ωB97M-V//r²SCAN+rVV10 run on chlorinated monoclinic HfO2(-111), with 9.2 Cl per nm², reaction Hf(NH3)2* + 4 Cl* → Hf vacancy + HfCl4(NH3)2(g) at a top Hf atom (originally bonded to 4 O and 3 Cl), 1.31 nm² cell (remark: not checked against measurements; includes the strain of a crowded layer; may include a rearrangement of the surface) finished: desorption energy of the volatile etch product = 2.00 eV
rev-vdW-DF2//r²SCAN+rVV10 run on fluorinated α-Al2O3(0001), θ(F) = 15.3 nm⁻², reaction Al(OH)3* → Al vacancy + Al(OH)3(g) at a top Al atom (originally bonded to 3 O and 3 F), surface unit cell of 1.37 nm² (remark: not checked against measurements) finished: desorption energy of the volatile etch product = 4.55 eV
r²SCAN+rVV10 run on 5-fold site on the ScF3(100) surface, reaction ScI3* → Sc vacancy + ScI3(g) at a top Sc atom (originally bonded to 5 F), surface unit cell of 1.62 nm² (remark: not checked against measurements; a state may be metastable; the vacancy's form may be peculiar to r2SCAN+rVV10) finished: desorption energy of the volatile etch product = 4.59 eV
HSE06-D3(BJ)//r²SCAN+rVV10 run on (100) surface of HfF4, reaction HfBr* + 3 F* → Hf vacancy + HfF3Br(g) at a top Hf atom (originally bonded to 6 F), surface unit cell of 1.52 nm² (remark: not checked against measurements) finished: desorption energy of the volatile etch product = 3.21 eV
ωB97M-V//r²SCAN+rVV10 run on α-AlF3 (01-12) surface with one additional AlF3 unit on it, reaction Al(Me2amd)3* → Al(Me2amd)3(g) (Me2amd = N,N'-dimethylacetamidinate) at the added Al atom (originally bonded to 5 F), surface unit cell of 1.92 nm² (remark: not checked against measurements; a state may be metastable) finished: desorption energy of the volatile etch product = 3.58 eV
ωB97M-V//r²SCAN+rVV10 run on ZrF4 (β polymorph), (100) surface, reaction Zr(dmae)* + 3 F* → Zr vacancy + ZrF3(dmae)(g) (dmae = 2-dimethylaminoethoxide) at a top Zr atom (originally bonded to 6 F), surface unit cell of 1.54 nm² (remark: not checked against measurements) finished: desorption energy of the volatile etch product = 4.34 eV
ωB97M-V//r²SCAN+rVV10 run on (10-14) surface of CoCl2, reaction Co(NH3)* + 2 Cl* → Co vacancy + CoCl2(NH3)(g) at a top Co atom (originally bonded to 5 Cl), surface unit cell of 1.49 nm² (remark: not checked against measurements) finished: desorption energy of the volatile etch product = 3.07 eV
r²SCAN+rVV10 run on (10-14) surface of NiCl2, reaction Ni(NH2)* + Cl* → Ni vacancy + NiCl(NH2)(g) at a top Ni atom (originally bonded to 5 Cl), surface unit cell of 1.44 nm² (remark: not checked against measurements) finished: desorption energy of the volatile etch product = 3.65 eV
r²SCAN+rVV10 run on pristine bixbyite In2O3(111) surface, reaction InCl3(CH3CN)2* + 3 H* (on O) → In vacancy holding 3 H + InCl3(CH3CN)2(g) at a top In atom (originally bonded to 5 O), surface unit cell of 1.78 nm² (remark: not checked against measurements; a state may be metastable) finished: desorption energy of the volatile etch product = 3.43 eV
rev-vdW-DF2//r²SCAN+rVV10 run on GaF3 (01-12) with one GaF3 unit added, reaction Ga(acac)2* + F* → GaF(acac)2(g) at the added Ga atom (originally bonded to 6 F), surface unit cell of 2.01 nm² (remark: not checked against measurements; a state may be metastable) finished: desorption energy of the volatile etch product = 2.83 eV
rev-vdW-DF2//r²SCAN+rVV10 run on β-ZrF4(100) carrying one extra ZrF4 formula unit, reaction Zr(C2H5)2* + 2 F* → ZrF2(C2H5)2(g) at the added Zr atom (originally bonded to 6 F), surface unit cell of 1.54 nm² (remark: not checked against measurements) finished: desorption energy of the volatile etch product = 1.89 eV
rev-vdW-DF2//r²SCAN+rVV10 run on Co(0001) with an adatom, reaction Co(Me2amd)* → Co(Me2amd)(g) (Me2amd = N,N'-dimethylacetamidinate) at the added Co atom (originally bonded to 3 Co), surface unit cell of 1.31 nm² (remark: not checked against measurements; a state may be metastable) finished: desorption energy of the volatile etch product = 4.29 eV